Formula, Case, Theory, Remark, out-of-plane IR intensity per cell [km/mol]
α-cristobalite SiO2(101) with 4.9 single silanols per nm², "band of the N-C stretch of CH3 bonded to N (mixed with the C-C stretch of CH3 bonded to C; one mode per cell) at the reacting site before the step O-Hf(NEtMe)(OH)2* + H2O → O-Hf(OH)3* + HNEtMe (earlier: Hf(NEtMe)4 binds at O-H and loses NEtMe as HNEtMe, then H2O replaces the grafted group's NEtMe with OH, releasing HNEtMe (twice)), 1.6 nm² cell", rev-vdW-DF2, not checked against measurements, 86